Calculated properties

monoclinic In6BiSbTe4 in C2/m
functional: PBEsol
lowest ω_opt(Γ) (< 0 if imaginary): 30.30 cm^-1